{"compound": "amorphous Ga-Zn-O with Ga:Zn = 1:2", "system": "O atom (bonded to 1 Ga and 3 Zn; 3.25 Å from the defect) at an O vacancy holding one H (charge -1; as H on metal; the missing O was bonded to 4 Zn; nearest metals Zn at 1.7 Å, Zn at 2.0 Å, Zn at 2.3 Å, Zn at 2.7 Å and Zn at 3.3 Å)", "method": "DFT-r2SCAN", "remark": "such values missed their lab check; a learned potential made the glass; it may ionize in a larger cell; metals trap two of the electrons, and in HSE06 such forms are almost never as stable as charge +1; includes a lasting rearrangement of the glass", "NQCC C_Q for ¹⁷O [MHz]": -3.33, "EFG tensor asymmetry": 0.71}
{"compound": "Ti3SiC2", "space_group": "P63/mmc", "system": "Au migration by the vacancy mechanism, on Si's site, paired with a vacancy of Si", "method": "DFT-r2SCAN", "remark": "this method missed its lab check; diffusion in real samples may be far faster", "E_a for diffusion, equilibrium c_v, vs. bulk Si [eV]": 2.59}
{"compound": "amorphous Al2O3 on amorphous InGaZnO4", "system": "Al atom (bonded to 4 O at 1.75 to 1.99 Å; 3.8 Å from the defect's centre; 2.9 Å into the amorphous Al2O3 from the interface) at an O vacancy with added F (charge +1; 0.9 Å into the amorphous Al2O3 from the interface) in a stack", "method": "PBEsol ΔSCF on HSE06 geometries", "remark": "atoms' shifts narrowly missed their lab check; one small model of the interface; includes a wider rearrangement of the stack; atoms move off their sites; the frozen core made Al's shifts 12% off in test molecules", "Al 2p core-level shift relative to the same atom in the defect-free structure [eV]": 1.00, "initial-state term of ΔE_B(Al 2p) relative to the same atom in the defect-free model [eV]": 1.03, "final-state (screening) contribution to the Al 2p binding energy shift relative to the same atom in the defect-free structure [eV]": -0.03}
{"compound": "reactant complex of the gas-phase protolysis Ru(Me-amd)2(CO)2 + N2H4 → Ru(Me-amd)(NH2NH)(CO)2 + HMe-amd", "system": "singlet; HMe-amd: N,N'-dimethylacetamidine, Me-amd: N,N'-dimethylacetamidinate", "method": "ωB97X-D3(BJ)", "H–N distance (bond formed in the reaction) [Å]": 1.79, "Mayer bond order of the new H–N bond made by the reaction": 0.10}
{"compound": "S on Si's site near the interface of pseudomorphic Si0.75Ge0.25 on Si(001)", "system": "2.1 Å into the Si from interface 1, at a site bonded to 4 Si", "method": "DFT-HSE06", "remark": "one site in one model", "net spin polarization N↑ − N↓ in charge state +2 [μ_B]": 0.00, "nearest-neighbor distance of the S atom, to Si, charge state +2 [Å]": 2.411, "Q(S) from IAO analysis, charge state +2 [e]": -0.08}
{"compound": "the reaction HCOOH* → CHOH* + O* on Ru(0001) precovered with 1.3 (Cp) per nm²", "system": "1.59 nm² cell", "method": "harmonic transition-state theory on rev-vdW-DF2", "remark": "this method missed its lab check on clean surfaces' barriers; any barrier to entering the layer is left out", "log10 of the reactive sticking coefficient at 300 °C, neglecting site blocking by the layer": -4.2}
{"compound": "monoclinic HfO2", "space_group": "P21/c", "system": "complex of Sn substituting for Hf and Ca substituting for Hf, charge -1, spin 1/2, about C1 symmetry, nucleus: Hf with 7 O at 2.04 to 2.21 Å, 3.14 Å from the atom with the most spin", "method": "PBEsol on HSE06 geometries", "remark": "this charge is never the stable one; the isotropic part lacks core polarization", "isotropic hyperfine coupling constant of ¹⁷⁷Hf [MHz]": -8.22, "axial part (A∥ − A_iso)/2 of the ¹⁷⁷Hf hyperfine tensor [MHz]": -0.36}
{"compound": "product complex for the gas-phase protonolysis reaction Pt(CH2CHCH2)2 + HI → Pt(CH2CHCH2)I + CH3CHCH2", "system": "singlet", "method": "PBE0-D3(BJ)//ωB97X-D3(BJ)", "remark": "not checked against measurements", "H − H(separated reactants) at 298 K [kJ/mol]": -155.9}
{"compound": "ReCl5 + N2H4 → Re(NH2NH)Cl4 + HCl (gas-phase protonolysis)", "method": "transition-state theory with Eckart tunneling on ωB97M-V//ωB97X-D3(BJ)", "remark": "this method missed its lab check on rates; overstated, as the saddle lies below the reactants; strong spin-orbit coupling is left out", "log10 P_rxn (per collision, T = 100 °C, high-pressure limit)": 0.0, "log10 P_rxn (per collision, T = 200 °C, high-pressure limit)": -0.5, "log10 P_rxn (per collision, T = 300 °C, high-pressure limit)": -1.2, "log10 P_rxn (per collision, T = 400 °C, high-pressure limit)": -1.7}
{"compound": "amorphous In-Ga-Zn oxide (In:Ga:Zn = 2:1:1)", "system": "O atom (bonded to 1 In, 1 Ga and 2 Zn; 2.80 Å from the defect) at an O vacancy holding one H (charge -1; as H on metal; the missing O was bonded to 2 In and 1 Ga; nearest metals In at 2.0 Å, In at 2.1 Å, Ga at 2.1 Å, Zn at 2.7 Å and Zn at 3.2 Å)", "method": "HSE06 on r2SCAN geometries", "remark": "such values missed their lab check; a learned potential made the glass; it may ionize in a larger cell; metals trap two of the electrons, and in HSE06 such forms are almost never as stable as charge +1", "NQCC C_Q for ¹⁷O [MHz]": 1.65}
{"compound": "aqueous cleavage of the Si-H bond of SiH(NH2)2-H (a cluster model of hydrogen-rich nitride or polysilazane) by HF", "system": "3 further explicit waters, etchant at 1 mol/L, associative path", "method": "PBE0-D3(BJ)/SMD//B3LYP-D4", "remark": "this method missed its lab check", "Gibbs free energy of the reactant complex relative to the separated reactants at 25 °C [kJ/mol]": 4.1, "first transition-state free energy referenced to the reactants at infinite separation (silicon–fluorine bond formation, 25 °C) [kJ/mol]": 19.4, "G(first intermediate, adduct) − G(separated reactants) at 25 °C [kJ/mol]": -47.5, "relative Gibbs energy of TS2 at 25 °C (forming Si–O bond, 2 H transfers, separated reactants = 0) [kJ/mol]": 19.6, "ΔG of the second intermediate vs. separated reactants (adduct, 25 °C) [kJ/mol]": -65.6, "ΔG of the third saddle point relative to separated reactants, concerted Si-H breaking and H transfer, 25 °C [kJ/mol]": 15.0}
{"compound": "rutile GeO2", "space_group": "P42/mnm", "system": "S migration by the interstitial mechanism, path: the lowest for long-range travel along one line, charge +2", "method": "DFT-r2SCAN", "remark": "a rival form or path lies close; not checked against measurements", "lowest eigenvalue of the saddle-point elastic dipole tensor relative to the orientation-averaged ground state (positive for lattice expansion) [eV]": -19.1, "middle eigenvalue of ΔP = P_saddle − ⟨P_ground state⟩, with ⟨ ⟩ the average over orientations (positive for lattice expansion) [eV]": -6.9, "largest principal value of the saddle-point elastic dipole tensor relative to the orientationally averaged ground-state dipole tensor (positive for lattice expansion) [eV]": 20.6}